DFT results

Calculations on Be impurity in zirconium (Zr) (P6₃/mmc, No. 194) with r²SCAN (remark: this method missed its lab check on differences between solutes) yield an equilibrium E_a for diffusion via vacancies, from the ground-state site of 3.28 eV. With r²SCAN, we obtain for dissolved K in Re (P63/mmc) (remark: this method missed its lab check on differences between solutes; may not be converged with the cell's size; this route is in doubt) an equilibrium E_a for diffusion via vacancies, from the ground-state site of 3.68 eV.